orthorhombic InCu<sub>2</sub>Ca (001) (Pmma, no. 51) (14.3 Å slab) was studied in DFT-PBEsol, where its density of states within about 0.2 eV of the Fermi level equals 0.551 states/eV per atom.